{"formula": "chalcopyrite silver gallium telluride", "xc": "G₀W₀@r2SCAN (with r2SCAN's spin-orbit coupling added)", "theoretical least direct gap by G0W0 with spin-orbit coupling [eV]": 1.19, "theoretical excess of the least direct gap over the band gap by G0W0 with spin-orbit coupling [eV]": 0.00}
{"formula": "Ti10Sn3Sb3", "sg": "P-62m", "case": "(10-12) surface plane", "xc": "r2SCAN+rVV10", "work function [eV]": 4.18}
{"formula": "CaTh4As5", "sg": "Immm", "xc": "r2SCAN", "volume [Å³ per atom]": 27.2}
{"formula": "KSbP2S6", "sg": "P21", "case": "(10-1) surface", "xc": "r2SCAN", "surface energy [J/m²]": 0.10}